Calculated properties

| Compound | Functional | Remark | Log10 of the desorption rate constant in s⁻¹ (200 °C) | Log10 of the desorption rate constant in s⁻¹ (300 °C) | Log10 of the desorption rate constant in s⁻¹ (400 °C) |
|---|---|---|---|---|---|
| NHNH adsorbed on the Mo(110) surface | detailed balance with unit sticking on optB88-vdW//rev-vdW-DF2 | the same calculation in rev-vdW-DF2 missed its lab check on binding energies | -21.0 | -14.3 | -9.7 |
| SiO adsorbed on the Ru(10-11) surface | detailed balance with unit sticking on optB88-vdW//rev-vdW-DF2 | the same calculation in rev-vdW-DF2 missed its lab check on binding energies | -18.2 | -12.2 | -7.9 |
| MoO2Cl/Mo3Si(110) (Si-terminated) | detailed balance with unit sticking on RPBE//rev-vdW-DF2 | the same calculation in rev-vdW-DF2 missed its lab check on binding energies | -11.5 | -6.3 | -2.6 |
| CO2(ads) on hex. MoSi2(10-11) (Si-term.) | detailed balance with unit sticking on rev-vdW-DF2 | this method missed its lab check on binding energies | 10.5 | 11.6 | 12.3 |
| cyclic CH2CH2CH2CHCH adsorbed on Si-terminated CoSi2(111) | detailed balance with unit sticking on r²SCAN+rVV10//rev-vdW-DF2 | the same calculation in rev-vdW-DF2 missed its lab check on binding energies | 7.4 | 9.2 | 10.5 |
| CpH adsorbed on Ni/Si-terminated NiSi(010) (axes b < a < c) | detailed balance with unit sticking on r²SCAN+rVV10//rev-vdW-DF2 | the same calculation in rev-vdW-DF2 missed its lab check on binding energies | -9.6 | -4.6 | -1.2 |
| atomic F adsorbed on Si-terminated C54-TiSi2(111) | detailed balance with unit sticking on r²SCAN+rVV10//rev-vdW-DF2 | the same calculation in rev-vdW-DF2 missed its lab check on binding energies | -36.7 | -27.8 | -21.6 |
| adsorbed CO on Al/Sc-terminated Al3Sc(111) | detailed balance with unit sticking on r²SCAN+rVV10//rev-vdW-DF2 | the same calculation in rev-vdW-DF2 missed its lab check on binding energies; some starts fell apart, so it may be short-lived | 3.7 | 5.7 | 7.0 |